Q: What does r2SCAN+rVV10 give for ordered Mg0.5Hg0.5Te (Pmn21)?
A: The shear modulus is 13 GPa and the Young's modulus is 35 GPa.

Task: estimate the r²SCAN result for ordered LiMg0.5Zn0.5N (R3m).
Answer: shear modulus 91 GPa and Young's modulus 217 GPa

Q: What does r²SCAN give for Sc4TiCo5 (P4/mmm)?
A: The shear modulus is 71 GPa and the Young's modulus is 175 GPa.

Q: What does r2SCAN+U give for Ti6VO12 (P1)?
A: The shear modulus is 85 GPa and the Young's modulus is 224 GPa.

Task: estimate the r²SCAN result for La2FeGa10 (I4/mmm).
Answer: shear modulus 34 GPa and Young's modulus 90 GPa

Q: What does r²SCAN give for ordered In0.5GaAl0.5O3 (P-1)?
A: The shear modulus is 78 GPa and the Young's modulus is 203 GPa.

Q: What does r2SCAN+rVV10 give for NaBaP3O9 (P-1)?
A: The shear modulus is 24 GPa and the Young's modulus is 61 GPa.

Task: estimate the r²SCAN result for DyNiZn (Pnma).
Answer: shear modulus 31 GPa and Young's modulus 84 GPa

Task: estimate the r²SCAN result for strontium pyrotantalate (Cmcm).
Answer: shear modulus 77 GPa and Young's modulus 195 GPa

Task: estimate the r2SCAN+rVV10 result for ordered Hg0.5Cd0.5Se0.5S0.5 (R3m).
Answer: shear modulus 14 GPa and Young's modulus 39 GPa

Task: estimate the r²SCAN result for Ti2NbPd (P4/mmm).
Answer: shear modulus 53 GPa and Young's modulus 143 GPa

Task: estimate the r²SCAN result for AgAl3As2Se2 (P-4m2).
Answer: shear modulus 27 GPa and Young's modulus 72 GPa